Crystal, System, Method, Remark, Result
Ir(PF3)3 adsorbed on the Al/Ir-terminated IrAl(110) surface, -, rev-vdW-DF2, -, "adsorbate net charge from Bader charge analysis -0.92 e; adsorbate-induced work function change, one adsorbate per 1.79 nm² 0.16 eV; largest harmonic frequency of the adsorbed species 857 cm-1"
COS adsorbed on bare C54-TiSi2(001), "coverage 0.64 per nm², intact", r2SCAN+rVV10, "partly dissociated, with a bond stretched by over 18%; the thin slab distorts; the surface is metastable, as it has a lower form", "Q_Bader(adsorbate), net -2.21 e; ΔWF on adsorption 0.28 eV"
ZrCl4/a-SiO2 (4.1 F nm⁻²), "coverage 0.69 per nm², intact", r2SCAN+rVV10, "one small patch, and a learned potential made the glass; the surface is metastable, as it has a lower form", "Q_Bader(adsorbate), net 0.04 e; adsorbate-induced shift of the vacuum level 0.08 eV"
CH2OH adsorbate on γ-phase TiAl(110) with Al termination, -, rev-vdW-DF2, -, "adsorbate net charge from Bader charge analysis -0.86 e; adsorbate-induced work function change, one adsorbate per 1.37 nm² -0.41 eV; largest harmonic frequency of the adsorbed species 3604 cm-1"
SiMe3(NHSiMe3) adsorbed on amorphous Al2O3 with 7.2 F per nm², "coverage 0.45 per nm², intact", r2SCAN+rVV10, "one small patch, and a learned potential made the glass; the surface is metastable, as it has a lower form; a bond of the surface opens", "Q_Bader(adsorbate), net 0.08 e; adsorbate-induced shift of the vacuum level -0.68 eV"
"CHNH2(ads) on Si-terminated WSi2(112), tetragonal phase", -, rev-vdW-DF2, the surface itself rearranges, "adsorbate net charge from Bader charge analysis -1.01 e; adsorbate-induced work function change, one adsorbate per 1.24 nm² -0.54 eV; largest harmonic frequency of the adsorbed species 3460 cm-1"
atomic H coadsorbed with 5.3 preadsorbed CH3 per nm² on Mo(110), 1.12 nm² cell, rev-vdW-DF2, -, adsorbate net charge from Bader charge analysis -0.44 e; adsorption-induced work function shift Δφ 0.02 eV; largest harmonic frequency of the adsorbed species 1282 cm-1
Ir(C2H4)2 on Ir(211), -, rev-vdW-DF2, -, "adsorbate net charge from Bader charge analysis -0.01 e; adsorbate-induced work function change, one adsorbate per 1.09 nm² -0.72 eV; largest harmonic frequency of the adsorbed species 3096 cm-1"